formula & symmetry & system & method & remark & a$_{iso}$(¹¹⁹Sn) [MHz] & ¹¹⁹Sn dipolar hyperfine coupling T (A∥ = a$_{iso}$ + 2T) [MHz] \\
\hline
rutile tin(IV) oxide & P4$_{2}$/mnm & pair made of an In-on-Sn substitution and the H interstitial ($\mathrm{In_{Sn}}$–$\mathrm{H_{i}}$), charge +1, spin 1/2, about C1 symmetry, nucleus: Sn with 6 O at 2.04 to 2.09 Å, 4.91 Å from the atom with the most spin & PBEsol on HSE06 geometries & the isotropic part lacks core polarization & 23.3 & -0.32 \\